Calculated properties

When a pair of neutral Zr and Xe atoms in vacuum (lowest electronic state found, unrestricted calculation) is calculated with scalar-relativistic ωB97M-V (remark: unlike r2SCAN's), the net number of unpaired spins (2.6 Å apart) is 2, the net number of unpaired spins (2.8 Å apart) is 2, the net number of unpaired spins (3 Å apart) is 2 and the net number of unpaired spins (3.25 Å apart) is 2.
When a pair of neutral Co and Se atoms in vacuum (lowest electronic state found, unrestricted calculation) is calculated with scalar-relativistic LDA (remark: unlike r2SCAN's), the net number of unpaired spins (0.4 Å apart) is 1, the net number of unpaired spins (1.2 Å apart) is 1, the net number of unpaired spins (1.4 Å apart) is 1 and the net number of unpaired spins (1.5 Å apart) is 1.
We ran scalar-relativistic r2SCAN on an isolated pair of neutral Na and Ar atoms (lowest electronic state found, spin-unrestricted) (remark: spin-contaminated, so the true ground state's may differ) and found that its net number of unpaired spins (0.3 Å apart) is 1 and its net number of unpaired spins (0.5 Å apart) is 1.
We ran scalar-relativistic r2SCAN on a pair of neutral Mn and Kr atoms in vacuum (lowest electronic state found, unrestricted calculation) and found that its net number of unpaired spins (1.2 Å apart) is 3, its net number of unpaired spins (1.3 Å apart) is 3, its net number of unpaired spins (1.4 Å apart) is 3, its net number of unpaired spins (1.5 Å apart) is 3, its net number of unpaired spins (1.6 Å apart) is 5 and its net number of unpaired spins (1.8 Å apart) is 5.
We ran scalar-relativistic r2SCAN on a pair of neutral Rh and Bi atoms in vacuum (lowest electronic state found, unrestricted calculation) and found that its net number of unpaired spins (1 Å apart) is 2, its net number of unpaired spins (1.1 Å apart) is 2, its net number of unpaired spins (1.2 Å apart) is 2, its net number of unpaired spins (1.3 Å apart) is 2, its net number of unpaired spins (1.4 Å apart) is 2 and its net number of unpaired spins (1.5 Å apart) is 2.
When a pair of neutral Rh and I atoms in vacuum (lowest electronic state found, unrestricted calculation) is calculated with scalar-relativistic r2SCAN, the net number of unpaired spins (0.35 Å apart) is 2, the net number of unpaired spins (0.4 Å apart) is 2, the net number of unpaired spins (0.45 Å apart) is 2, the net number of unpaired spins (0.6 Å apart) is 0.00, the net number of unpaired spins (0.7 Å apart) is 0.00 and the net number of unpaired spins (0.8 Å apart) is 0.00.
When a pair of neutral Ti and La atoms in vacuum (lowest electronic state found, unrestricted calculation) is calculated with scalar-relativistic Hartree-Fock (remark: unlike r2SCAN's), the net number of unpaired spins (2.2 Å apart) is 7.
When a pair of neutral Rb and Hg atoms in vacuum (lowest electronic state found, unrestricted calculation) is calculated with scalar-relativistic r2SCAN, the net number of unpaired spins (2.4 Å apart) is 1, the net number of unpaired spins (2.6 Å apart) is 1, the net number of unpaired spins (2.8 Å apart) is 1, the net number of unpaired spins (3 Å apart) is 1, the net number of unpaired spins (3.25 Å apart) is 1 and the net number of unpaired spins (3.5 Å apart) is 1.
When a pair of neutral Pd and Re atoms in vacuum (lowest electronic state found, unrestricted calculation) is calculated with scalar-relativistic PBE0 (remark: unlike r2SCAN's), the net number of unpaired spins (0.4 Å apart) is 3, the net number of unpaired spins (1.1 Å apart) is 3 and the net number of unpaired spins (1.6 Å apart) is 1.
We ran scalar-relativistic LDA on an isolated pair of neutral Mg and Y atoms (lowest electronic state found, spin-unrestricted) (remark: unlike r2SCAN's) and found that its net number of unpaired spins (1 Å apart) is 1, its net number of unpaired spins (1.5 Å apart) is 1, its net number of unpaired spins (1.6 Å apart) is 1, its net number of unpaired spins (1.8 Å apart) is 3, its net number of unpaired spins (2 Å apart) is 3 and its net number of unpaired spins (2.2 Å apart) is 3.
When an isolated pair of neutral Ne and As atoms (lowest electronic state found, spin-unrestricted) is calculated with scalar-relativistic r2SCAN, the net number of unpaired spins (0.15 Å apart) is 1, the net number of unpaired spins (0.2 Å apart) is 1, the net number of unpaired spins (0.25 Å apart) is 1, the net number of unpaired spins (0.3 Å apart) is 1, the net number of unpaired spins (0.35 Å apart) is 1 and the net number of unpaired spins (0.4 Å apart) is 1.
We ran scalar-relativistic r2SCAN on a pair of neutral Li and Hf atoms in vacuum (lowest electronic state found, unrestricted calculation) and found that its net number of unpaired spins (0.125 Å apart) is 5, its net number of unpaired spins (0.15 Å apart) is 5, its net number of unpaired spins (0.2 Å apart) is 5, its net number of unpaired spins (0.25 Å apart) is 5, its net number of unpaired spins (0.3 Å apart) is 5 and its net number of unpaired spins (0.35 Å apart) is 3.
We ran scalar-relativistic ωB97M-V on a pair of neutral Ca and Ag atoms in vacuum (lowest electronic state found, unrestricted calculation) (remark: unlike r2SCAN's) and found that its net number of unpaired spins (0.6 Å apart) is 1.
We ran scalar-relativistic r2SCAN on an isolated pair of neutral N and La atoms (lowest electronic state found, spin-unrestricted) and found that its net number of unpaired spins (1.2 Å apart) is 0.00, its net number of unpaired spins (1.3 Å apart) is 0.00, its net number of unpaired spins (1.4 Å apart) is 0.00 and its net number of unpaired spins (1.5 Å apart) is 0.00.
We ran scalar-relativistic CCSD(T) on a pair of neutral Co and Sn atoms in vacuum (lowest electronic state found, unrestricted calculation) (remark: less sure, as one determinant describes the pair poorly; unlike r2SCAN's) and found that its net number of unpaired spins (1.2 Å apart) is 3.
We ran scalar-relativistic r2SCAN on a pair of neutral Ni and Ta atoms in vacuum (lowest electronic state found, unrestricted calculation) and found that its net number of unpaired spins (1.4 Å apart) is 3, its net number of unpaired spins (1.5 Å apart) is 3, its net number of unpaired spins (1.6 Å apart) is 3, its net number of unpaired spins (1.8 Å apart) is 3 and its net number of unpaired spins (2 Å apart) is 3.
We ran scalar-relativistic r2SCAN on a pair of neutral H and Xe atoms in vacuum (lowest electronic state found, unrestricted calculation) and found that its net number of unpaired spins (2 Å apart) is 1, its net number of unpaired spins (2.2 Å apart) is 1, its net number of unpaired spins (2.4 Å apart) is 1, its net number of unpaired spins (2.6 Å apart) is 1 and its net number of unpaired spins (2.8 Å apart) is 1.
We ran scalar-relativistic r2SCAN on a pair of neutral He and Xe atoms in vacuum (lowest electronic state found, unrestricted calculation) and found that its net number of unpaired spins (0.7 Å apart) is 0.00, its net number of unpaired spins (0.8 Å apart) is 0.00, its net number of unpaired spins (0.9 Å apart) is 0.00, its net number of unpaired spins (1 Å apart) is 0.00, its net number of unpaired spins (1.1 Å apart) is 0.00 and its net number of unpaired spins (1.2 Å apart) is 0.00.
We ran scalar-relativistic r2SCAN on a pair of neutral Y and Cs atoms in vacuum (lowest electronic state found, unrestricted calculation) (remark: spin-contaminated, so the true ground state's may differ) and found that its net number of unpaired spins (0.6 Å apart) is 0.00, its net number of unpaired spins (1.5 Å apart) is 0.00 and its net number of unpaired spins (1.6 Å apart) is 0.00.
We ran scalar-relativistic CCSD(T) on a pair of neutral Sc and Xe atoms in vacuum (lowest electronic state found, unrestricted calculation) (remark: unlike r2SCAN's) and found that its net number of unpaired spins (1 Å apart) is 1 and its net number of unpaired spins (1.2 Å apart) is 3.
When the S–S pair (neutral atoms, isolated) (lowest electronic state found, unrestricted calculation) is calculated with scalar-relativistic Hartree-Fock (remark: unlike r2SCAN's), the net number of unpaired spins (0.15 Å apart) is 2, the net number of unpaired spins (0.4 Å apart) is 2, the net number of unpaired spins (0.45 Å apart) is 2, the net number of unpaired spins (0.5 Å apart) is 2, the net number of unpaired spins (0.6 Å apart) is 2 and the net number of unpaired spins (0.7 Å apart) is 2.
We ran scalar-relativistic r2SCAN on a pair of neutral Be and Xe atoms in vacuum (lowest electronic state found, unrestricted calculation) and found that its net number of unpaired spins (2.6 Å apart) is 0.00, its net number of unpaired spins (2.8 Å apart) is 0.00, its net number of unpaired spins (3 Å apart) is 0.00, its net number of unpaired spins (3.25 Å apart) is 0.00, its net number of unpaired spins (3.5 Å apart) is 0.00 and its net number of unpaired spins (3.75 Å apart) is 0.00.
When an isolated pair of neutral Mg and Mo atoms (lowest electronic state found, spin-unrestricted) is calculated with scalar-relativistic r2SCAN (remark: spin-contaminated, so the true ground state's may differ), the net number of unpaired spins (0.2 Å apart) is 2, the net number of unpaired spins (0.5 Å apart) is 2, the net number of unpaired spins (0.6 Å apart) is 2, the net number of unpaired spins (0.7 Å apart) is 2, the net number of unpaired spins (1.4 Å apart) is 2 and the net number of unpaired spins (1.5 Å apart) is 2.
When a pair of neutral Nb and La atoms in vacuum (lowest electronic state found, unrestricted calculation) is calculated with scalar-relativistic Hartree-Fock (remark: unlike r2SCAN's), the net number of unpaired spins (2.2 Å apart) is 4.
When an isolated pair of neutral Be and Si atoms (lowest electronic state found, spin-unrestricted) is calculated with scalar-relativistic r2SCAN, the net number of unpaired spins (0.25 Å apart) is 0.00, the net number of unpaired spins (0.3 Å apart) is 2, the net number of unpaired spins (0.35 Å apart) is 2, the net number of unpaired spins (0.4 Å apart) is 2, the net number of unpaired spins (0.45 Å apart) is 2 and the net number of unpaired spins (0.5 Å apart) is 2.
We ran scalar-relativistic r2SCAN on an isolated pair of neutral Mg and La atoms (lowest electronic state found, spin-unrestricted) and found that its net number of unpaired spins (0.25 Å apart) is 3, its net number of unpaired spins (0.3 Å apart) is 3, its net number of unpaired spins (0.35 Å apart) is 3, its net number of unpaired spins (0.4 Å apart) is 3, its net number of unpaired spins (0.45 Å apart) is 1 and its net number of unpaired spins (0.5 Å apart) is 1.
When a pair of neutral Be and Cr atoms in vacuum (lowest electronic state found, unrestricted calculation) is calculated with scalar-relativistic Hartree-Fock (remark: unlike r2SCAN's), the net number of unpaired spins (0.45 Å apart) is 2, the net number of unpaired spins (0.5 Å apart) is 2, the net number of unpaired spins (0.6 Å apart) is 2, the net number of unpaired spins (0.7 Å apart) is 2, the net number of unpaired spins (0.8 Å apart) is 2 and the net number of unpaired spins (0.9 Å apart) is 2.
When a pair of neutral He and N atoms in vacuum (lowest electronic state found, unrestricted calculation) is calculated with scalar-relativistic r2SCAN, the net number of unpaired spins (0.6 Å apart) is 1, the net number of unpaired spins (0.7 Å apart) is 1, the net number of unpaired spins (0.8 Å apart) is 1, the net number of unpaired spins (0.9 Å apart) is 1, the net number of unpaired spins (1 Å apart) is 1 and the net number of unpaired spins (1.1 Å apart) is 1.
We ran scalar-relativistic CCSD(T) on an isolated pair of neutral Ba and La atoms (lowest electronic state found, spin-unrestricted) (remark: unlike r2SCAN's) and found that its net number of unpaired spins (1.5 Å apart) is 3, its net number of unpaired spins (1.6 Å apart) is 3, its net number of unpaired spins (2.4 Å apart) is 1, its net number of unpaired spins (2.6 Å apart) is 1 and its net number of unpaired spins (2.8 Å apart) is 3.
When a pair of neutral Mg and Nb atoms in vacuum (lowest electronic state found, unrestricted calculation) is calculated with scalar-relativistic r2SCAN, the net number of unpaired spins (0.5 Å apart) is 3, the net number of unpaired spins (0.6 Å apart) is 1, the net number of unpaired spins (0.7 Å apart) is 1, the net number of unpaired spins (0.8 Å apart) is 1, the net number of unpaired spins (0.9 Å apart) is 1 and the net number of unpaired spins (1 Å apart) is 3.
We ran scalar-relativistic ωB97M-V on an isolated pair of neutral N and Mn atoms (lowest electronic state found, spin-unrestricted) (remark: unlike r2SCAN's) and found that its net number of unpaired spins (0.125 Å apart) is 0.00, its net number of unpaired spins (0.15 Å apart) is 0.00, its net number of unpaired spins (0.5 Å apart) is 0.00 and its net number of unpaired spins (0.6 Å apart) is 0.00.
We ran scalar-relativistic Hartree-Fock on a pair of neutral Zn and Re atoms in vacuum (lowest electronic state found, unrestricted calculation) (remark: unlike r2SCAN's) and found that its net number of unpaired spins (1.6 Å apart) is 5, its net number of unpaired spins (1.8 Å apart) is 5, its net number of unpaired spins (2.2 Å apart) is 7 and its net number of unpaired spins (2.4 Å apart) is 7.